Calculated properties

the reaction Al(EtCp)Cl2* → Al(EtCp)Cl* + Cl* on Al-terminated NiAl(100) by RPBE//rev-vdW-DF2 (remark: an adsorbate's ring lies on the surface, and has nearly left its metal) → E_TS − E_IS, with the adsorbed reactant as initial state 0.39 eV
BHCl₂* → BHCl* + Cl* on Rh(100) by optB88-vdW//rev-vdW-DF2 (remark: the same calculation in rev-vdW-DF2 missed its lab check; further bonds break past the saddle) → E_TS − E_IS, with the adsorbed reactant as initial state 0.00 eV, transition-state energy referenced to the vapour-phase reactant -1.86 eV
formation of cyclo[CCCHCH(O)CHCH]* and H* from cyclo[CCHCHCH(O)CHCH]* on the Ir(100) facet by rev-vdW-DF2 (remark: this method missed its lab check) → E_TS − E_IS, with the adsorbed reactant as initial state 0.58 eV
the reaction MoO2Br2* → MoO2Br* + Br* on Mo(110) precovered with 14.3 Al per nm², 1.12 nm² cell by optB88-vdW//rev-vdW-DF2 (remark: the same calculation in rev-vdW-DF2 missed its lab check on clean surfaces' barriers; an adsorbed state may be short-lived; it may split as it lands) → E_TS − E_IS, with the adsorbed reactant as initial state 0.17 eV
CH₂C(C)NCCHN(a) → CHC(C)NCCHN(a) + H(a) on CoSi₂(110)-Co/Si by RPBE//rev-vdW-DF2 → E_TS − E_IS, with the adsorbed reactant as initial state 0.61 eV
Al–N(CH₃)₂ bond cleavage in Al(N(CH₃)₂)Cl* to AlCl* + N(CH₃)₂* on the Al-terminated (110) surface of D023-ZrAl₃ by optB88-vdW//rev-vdW-DF2 (remark: the same calculation in rev-vdW-DF2 missed its lab check) → E_TS − E_IS, with the adsorbed reactant as initial state 0.91 eV
reaction Mo((CH3)3CN)2(N(CH3)2)2* → Mo((CH3)3CN)2(CH3NCH2)(N(CH3)2)* + H* on Mo/Si-terminated tetragonal MoSi2(110) by optB88-vdW//rev-vdW-DF2 (remark: the same calculation in rev-vdW-DF2 missed its lab check) → E_TS − E_IS, with the adsorbed reactant as initial state 0.38 eV, transition-state energy referenced to the vapour-phase reactant -2.90 eV
decomposition of SiH₂F* into SiHF* and H* over Ni/Si-terminated NiSi(010) (lattice constants ordered b < a < c) by r²SCAN+rVV10//rev-vdW-DF2 (remark: the same calculation in rev-vdW-DF2 missed its lab check; a bond is so stretched that an adsorbate may be little more than its pieces; the saddle has no imaginary mode on a rigid slab; the barrier may be too low, as DFT didn't follow the whole path) → E_TS − E_IS, with the adsorbed reactant as initial state 0.22 eV
reaction Ru(CH2CHCH2)2(cod)* → Ru(cyclo[CCH2CH2CHCHCH2CH2CH])(CH2CHCH2)2* + H* on Ru(0001) precovered with 7.5 NH per nm², 1.59 nm² cell, cod: 1,5-cyclooctadiene by r²SCAN+rVV10//rev-vdW-DF2 (remark: the same calculation in rev-vdW-DF2 missed its lab check on clean surfaces' barriers; the layer has a lower arrangement that the search missed) → E_TS − E_IS, with the adsorbed reactant as initial state 1.21 eV, transition-state energy referenced to the vapour-phase reactant 0.13 eV
CO₂(a) → CO(a) + O(a) on RuAl(110)-Al/Ru by rev-vdW-DF2 (remark: this method missed its lab check) → E_TS − E_IS, with the adsorbed reactant as initial state 0.11 eV, transition-state energy referenced to the vapour-phase reactant -0.54 eV
CF₂C(O)CHC(CF)O(ads) → CC(O)CHC(CF₂)O(ads) + F(ads) on Al/Cu-terminated θ-CuAl₂(101) by RPBE//rev-vdW-DF2 → E_TS − E_IS, with the adsorbed reactant as initial state 0.28 eV
cyclo[CH₂CH₂CH₂CH₂CH]* ⟶ cyclo[CH₂CH₂CH₂CHCH]* + H* on Ni₂Al₃(101̄1) with Al termination by rev-vdW-DF2 (remark: this method missed its lab check) → E_TS − E_IS, with the adsorbed reactant as initial state 1.07 eV
reaction Pt(CH3)3(Cp)* → Pt(CH3)3* + (Cp)* on Si-terminated PtSi(011) (axes b < a < c) precovered with 5.7 I per nm², supercell area of 1.58 nm² by rev-vdW-DF2 (remark: this method missed its lab check on clean surfaces' barriers; the surface itself rearranges; the layer rearranges into a higher form than its reference, and a lower one may exist) → E_TS − E_IS, with the adsorbed reactant as initial state 1.09 eV, transition-state energy referenced to the vapour-phase reactant 0.66 eV
the reaction Al(N(CH3)2)2(Cp)* → Al(N(CH3)2)(Cp)* + N(CH3)2* on Al/Cu-terminated η2-CuAl(001) (axes b < c < a) by optB88-vdW//rev-vdW-DF2 (remark: the same calculation in rev-vdW-DF2 missed its lab check; an adsorbate's ring lies on the surface, and has nearly left its metal) → E_TS − E_IS, with the adsorbed reactant as initial state 0.82 eV
reaction Co(iPr-amd)2* → Co(CH3CH(CH2)NC(CH3)NCH(CH3)CH3)(iPr-amd)* + H* on Co/Si-terminated CoSi(100) precovered with 20.5 Co per nm², 1.56 nm² cell, iPr-amd: N,N'-diisopropylacetamidinate by r²SCAN+rVV10//rev-vdW-DF2 (remark: the same calculation in rev-vdW-DF2 missed its lab check on clean surfaces' barriers; the energy of spin polarization is rev-vdW-DF2's; the slab's lower magnetic state isn't used; may be off by tenths of an eV, from the treatment of spin; may be bound too weakly, as this method favours another spin) → E_TS − E_IS, with the adsorbed reactant as initial state 0.59 eV